Simulation summary

crystal; symmetry; case; theory; density of states within about 0.4 eV of the Fermi energy [states/eV per atom]
monoclinic As5 P3 Zr4; Pm, #6; Sb substituting for As (site 3 of 5), 10% Sb-doped; DFT (LDA); 0.194